DFT results

Y2Pt4Ga3Si (P-4m2) by r²SCAN -> ε2^inter(3 eV) 9.6, ε2^inter(5 eV) 8.1
Mg3In4 (Cmmm) by r²SCAN -> ħω_p 7.65 eV, r.m.s. Fermi speed 11.9 ×10⁵ m/s, ρ0 × λ 10.8 ×10⁻¹⁶ Ω m², plasma frequency along the direction where it is lowest 6.56 eV, largest principal plasma frequency 8.32 eV, resistivity × MFP along the best axis 9.52 ×10⁻¹⁶ Ω m²
BiF4 (I4_1/amd, #141) by r²SCAN -> elastic constant C11 169 GPa, elastic constant C12 49.0 GPa, elastic constant C13 39.1 GPa, elastic constant C33 38.7 GPa, elastic constant C44 16.7 GPa, elastic constant C66 16.3 GPa
BaRh2Sn2 (P4/nmm, #129) by r²SCAN -> width of the photon-energy range with hyperbolic dispersion 0.00 eV, absorptive part ε2 of the interband dielectric function averaged from 800 to 2500 nm 40